formula & space group & case & method & remark & result \\
\hline
Mg on Hf's site near the interface of monoclinic HfO2(001) on amorphous SiO2 & - & d = 1.2 Å from interface 2 into the monoclinic HfO$_{2}$ layer, site with 7 O nearest neighbours & HSE06 & one site in one model; involves a charge at which the stack's own anions bond to each other; this method missed its lab check; includes rebonding & configuration-coordinate difference ΔQ between the +2 and 0 charge states 9.4 amu^½ Å \\
diamond cubic Si & Fd-3m & As on Si's site next to Sb on Si's site, net spin 0 μB at charge +2 and 1 μB at charge +1 & HSE06 & the pair isn't bound at some charges & configuration-coordinate difference ΔQ between the q = +2 and q = +1 equilibrium geometries 1.19 amu^½ Å; maximum ionic displacement between the +2 and +1 charge states 0.08 Å \\
wurtzite AlN & No. 186 & H–O defect pair (H$_{\mathrm{i}}$–O$_{\mathrm{N}}$), total magnetic moment 0 μB for q = +2 and 1 μB for q = +1, metastable configuration at q = +2 & HSE06 & one charge is never the lowest (negative U); the pair isn't bound at some charges & configuration-coordinate difference ΔQ between the q = +2 and q = +1 equilibrium geometries 1.95 amu^½ Å; maximum ionic displacement between the +2 and +1 charge states 1.01 Å \\
4H-SiC & - & vacancy–Ge defect pair (VSi–GeSi), both defect sites at hexagonal (h) Si positions, net magnetization 2 μB in charge state 0 and 3 μB in charge state -1, with charge state 0 in a metastable structure & r2SCAN & the same atoms are lower as another defect; may be a broken-symmetry spin state; the pair isn't bound at some charges & configuration-coordinate difference ΔQ between the q = 0 and q = -1 equilibrium geometries 0.61 amu^½ Å; maximum ionic displacement between the 0 and -1 charge states 0.05 Å \\